First-principles data

Within LDA, GaMo$_{2}$C MAX phase (shear strain of +6.75% between the [1$\bar{1}$00] and [11$\bar{2}$0] directions) is found to have an average DOS within approximately ±0.2 eV of the Fermi level of 0.600 states/eV per atom.